Within rMS-RPBEl, In2 Sn2 Te5 (P3m1) (P3m1 order with 21% unlike pairs) (remark: doubtful: it includes the strain energy of another functional's geometry) is found to have an energy difference ΔE with respect to the P-3m1 arrangement having 29% dissimilar-atom pairs of 0.832 meV atom⁻¹. Within DFT-HSE06, Pb2Bi2S5 (P3m1) (P3m1 order with 21% unlike pairs) (remark: doubtful: it includes the strain energy of another functional's geometry) is found to have an energy difference ΔE with respect to the P-3m1 arrangement having 29% dissimilar-atom pairs of 86.14 meV atom⁻¹. As2 Se5 Sn2 (P-3m1) (P-3m1 order with 14% unlike pairs) was studied in PET-MAD-S 1.6 (machine-learned potential) (remark: doubtful: it includes the strain energy of another functional's geometry), where its energy difference ΔE with respect to the P-3m1 arrangement having 29% dissimilar-atom pairs equals -4.588 meV atom⁻¹.